DFT results

Formula; Case; Method; Remark; ΔE_FS vs. neutral site + HF(g) [eV]
regular Hf-O bonding site near the all-amorphous interface of HfO₂ on InGa₃Zn₂O₈; 1.6 Å into the amorphous HfO2 from interface 2, total charge 0, reaction: Hf-O + HF → Hf-F + H-O; HISS; "one path at one site in one model; not checked against measurements"; -0.37
regular near-interface Si–Si bond in SiO₂/Si₀.₇₅Ge₀.₂₅(001) (Si₀.₇₅Ge₀.₂₅ pseudomorphic to Si); 1.6 Å into the Si0.75Ge0.25 from interface 1, total charge 0, reaction: Si-Si + HF → Si-F + H-Si; r2SCAN+rVV10; "one path at one site in one model; the products have a lower arrangement; not checked against measurements"; -0.18